Simulation summary

K5TlF6 (C2/m)
functional: HSE06
theoretical smallest direct gap: 6.12 eV
bandgap calculated with spin–orbit coupling (SOC): 5.73 eV
theoretical smallest same-k valence-to-conduction gap with SOC: 5.77 eV

InAlSe3 (C2/m)
functional: HSE06
theoretical smallest direct gap: 1.70 eV
bandgap calculated with spin–orbit coupling (SOC): 1.66 eV